crystal & space group & case & functional & volume [Å³ per atom] \\
\hline
trigonal SrNiSeO6 & No. 149 & at p = 6 GPa & DFT (r2SCAN) & 12 \\